When Si substituting for Ga in V2Ni9Ga in P4/mmm (1 in 4) is calculated with r2SCAN (remark: doubtful), the total magnetic moment per cell is 4.325 Bohr magnetons.
We ran HSE06 on a neutral Cu interstitial in RbAuC2 in P4/mmm (32-atom cell) (remark: doubtful) and found that its total magnetic moment per cell is 0.000 Bohr magnetons and its max. atomic spin moment ms is 0.000 Bohr magnetons.
When Ir substituting for Ga (site 1 of 2) in GaSe in P-6m2 (1 in 16) is calculated with LDA (remark: doubtful), the total magnetic moment per cell is 0.208 Bohr magnetons and the max. atomic spin moment ms is 0.111 Bohr magnetons.
When a neutral arsenic-on-gallium antisite (As(Ga)) (site 4 of 4) in InGa4NAs4 in Cm, #8 (30-atom simulation cell) is calculated with LDA (remark: doubtful: the k-mesh, or the interpolation on it, may be too coarse), the total magnetic moment per cell is 0.145 Bohr magnetons and the max. atomic spin moment ms is 0.017 Bohr magnetons.
When a neutral magnesium-site vacancy (v(Mg)) (site 3 of 3) in Mg6VZnO8 in P4/mmm, #123 (32-atom simulation cell) is calculated with r2SCAN, the total magnetic moment per cell is 4 Bohr magnetons and the max. atomic spin moment ms is 1.612 Bohr magnetons.
When neutral interstitial hafnium (Hf(i)) in HfAuAl in F-43m, #216 (48-atom simulation cell) is calculated with r2SCAN (remark: doubtful: the moment doesn't fit the electron count, so bands are partly filled on this k-mesh), the total magnetic moment per cell is 2.75 Bohr magnetons and the max. atomic spin moment ms is 0.981 Bohr magnetons.
We ran MS-PBEl on a nitrogen dopant on an oxygen site (N(O)) (5-fold site) in Ca6TiO8 in Fm-3m, #225 (12.5% N doping) and found that its total magnetic moment per cell is 1 Bohr magnetons.
When a germanium dopant on a molybdenum site (Ge(Mo)) in beta-ZnMoO4 (on 1 of 4 sublattice sites) is calculated with PBEsol, the total magnetic moment per cell is 2 Bohr magnetons and the max. atomic spin moment ms is 0.431 Bohr magnetons.
When Ru substituting for Nb in fergusonite LuNbO4 in C2/c (12.5% Ru) is calculated with PBEsol, the total magnetic moment per cell is 1 Bohr magnetons and the max. atomic spin moment ms is 0.502 Bohr magnetons.
We ran LDA on a phosphorus dopant on a carbon site (P(C)) in TiSiC2 in P-4m2, #115 (12.5% P doping) (remark: doubtful) and found that its total magnetic moment per cell is 0.006 Bohr magnetons and its max. atomic spin moment ms is 0.002 Bohr magnetons.
When a neutral nitrogen-site vacancy (V(N)) (site 1 of 3) in B3N2P in C222, #21 (72-atom simulation cell) is calculated with LDA, the total magnetic moment per cell is 0.962 Bohr magnetons and the max. atomic spin moment ms is 0.213 Bohr magnetons.
When a silicon dopant on an oxygen site (Si(O)) (site 1 of 3) in Ta2O5 in Pmmn, #59 (10% Si doping) is calculated with HSE06 (remark: doubtful), the total magnetic moment per cell is 0.375 Bohr magnetons and the max. atomic spin moment ms is 0.097 Bohr magnetons.
We ran r2SCAN+rVV10 on V substituting for Sn in HfZr2SnSe8 in P-3m1 (1 in 4) (remark: doubtful: the moment doesn't fit the electron count, so bands are partly filled on this k-mesh) and found that its total magnetic moment per cell is 1.222 Bohr magnetons and its max. atomic spin moment ms is 1.449 Bohr magnetons.
When a tellurium dopant on an iodine site (Te(I)) in CsRbBrI in P4/mmm, #123 (25% Te doping) is calculated with LDA, the total magnetic moment per cell is 1 Bohr magnetons and the max. atomic spin moment ms is 0.341 Bohr magnetons.
When a platinum dopant on an aluminum site (Pt(Al)) in double perovskite Sr2AlTaO6 (on 1 of 4 sublattice sites) is calculated with N12-SX (remark: doubtful), the total magnetic moment per cell is 1 Bohr magnetons and the max. atomic spin moment ms is 0.675 Bohr magnetons.
When a sulfur dopant on a bromine site (S(Br)) (next to 2 Ca) in Rb2CaBr4 in C2/m, #12 (on 1 of 20 sublattice sites) is calculated with BEEF-vdW, the total magnetic moment per cell is 1.01 Bohr magnetons and the max. atomic spin moment ms is 0.503 Bohr magnetons.
When a nickel dopant on a zinc site (Ni(Zn)) in ZnTe in F-43m, #216 (on 1 of 27 sublattice sites) is calculated with r2SCAN, the total magnetic moment per cell is 2 Bohr magnetons and the max. atomic spin moment ms is 1.149 Bohr magnetons.
We ran r2SCAN on neutral lithium at an interstitial site (Li(i)) in K2SrSnCl6 in R3, #146 (30-atom simulation cell) and found that its total magnetic moment per cell is 0.992 Bohr magnetons and its max. atomic spin moment ms is 0.355 Bohr magnetons.
We ran r2SCAN on a neutral zinc-site vacancy (V(Zn)) (2-fold site) in ZnSnSiO5 in Amm2, #38 (48-atom simulation cell) and found that its total magnetic moment per cell is 2.001 Bohr magnetons and its max. atomic spin moment ms is 0.273 Bohr magnetons.
When a lithium dopant on a cobalt site (Li(Co)) (site 3 of 3) in Co3TeO6 in R3, #146 (on 1 of 12 sublattice sites) is calculated with HSE12s (remark: not the ground state), the total magnetic moment per cell is 32 Bohr magnetons and the max. atomic spin moment ms is 2.705 Bohr magnetons.
We ran r2SCAN on a mercury dopant on an indium site (Hg(In)) in 3R-AgInO2 (on 1 of 7 sublattice sites) (remark: doubtful) and found that its total magnetic moment per cell is 1 Bohr magnetons.
When a lead dopant on an indium site (Pb(In)) (next to 1 As and 3 P) in In2Ga4PAs5 in P3m1, #156 (12.5% Pb doping) is calculated with BEEF-vdW (remark: doubtful: the moment doesn't fit the electron count, so bands are partly filled on this k-mesh), the total magnetic moment per cell is 0.539 Bohr magnetons and the max. atomic spin moment ms is 0.058 Bohr magnetons.
We ran LDA on a phosphorus dopant on an oxygen site (P(O)) (site 1 of 2) in Al2O3 in Pbcn, #60 (on 1 of 24 sublattice sites) and found that its total magnetic moment per cell is 1 Bohr magnetons and its max. atomic spin moment ms is 0.290 Bohr magnetons.
When a lithium dopant on a nickel site (Li(Ni)) (6-fold site) in Ni2Mo3O8 in P63mc, #186 (on 1 of 4 sublattice sites) is calculated with PBEsol, the total magnetic moment per cell is 6.973 Bohr magnetons.
When a fluorine dopant on a nitrogen site (F(N)) in pyrite-type PdN2 (on 1 of 32 sublattice sites) is calculated with r2SCAN, the total magnetic moment per cell is 1.995 Bohr magnetons and the max. atomic spin moment ms is 0.820 Bohr magnetons.
When a beryllium dopant on a nickel site (Be(Ni)) in Ni2SiO4 spinel (25% Be doping) is calculated with LMBJ, the total magnetic moment per cell is 6 Bohr magnetons and the max. atomic spin moment ms is 1.800 Bohr magnetons.
We ran LDA on a neutral silicon-site vacancy (V(Si)) in Tl2MnSiSe4 in I-42m, #121 (32-atom simulation cell) (remark: not the ground state) and found that its total magnetic moment per cell is 16 Bohr magnetons and its max. atomic spin moment ms is 4.465 Bohr magnetons.
When a chlorine dopant on an oxygen site (Cl(O)) (next to 1 Ni and 3 Sc) in CaSc4NiO8 in R3m, #160 (on 1 of 16 sublattice sites) is calculated with r2SCAN+rVV10, the total magnetic moment per cell is 3 Bohr magnetons and the max. atomic spin moment ms is 1.664 Bohr magnetons.
We ran r2SCAN-L on a neutral scandium-site vacancy (V(Sc)) (site 2 of 2) in Sc2GaAl2N5 in R3m, #160 (40-atom simulation cell) (remark: doubtful: the moment doesn't fit the electron count, so bands are partly filled on this k-mesh) and found that its total magnetic moment per cell is 1.997 Bohr magnetons and its max. atomic spin moment ms is 0.237 Bohr magnetons.
We ran r2SCAN on a zirconium dopant on an iron site (Zr(Fe)) in B20 FeSi (on 1 of 32 sublattice sites) (remark: doubtful: the moment doesn't fit the electron count, so bands are partly filled on this k-mesh) and found that its total magnetic moment per cell is 28.13 Bohr magnetons and its max. atomic spin moment ms is 1.845 Bohr magnetons.
We ran r2SCAN on Mo substituting for Nb in NbVO5 in C2/m (1 in 6) and found that its total magnetic moment per cell is 1 Bohr magnetons and its max. atomic spin moment ms is 0.432 Bohr magnetons.
When a neutral chromium-on-manganese antisite (Cr(Mn)) in MnCr2Se4 in P-1, #2 (28-atom simulation cell) is calculated with r2SCAN, the total magnetic moment per cell is 1 Bohr magnetons and the max. atomic spin moment ms is 4.177 Bohr magnetons.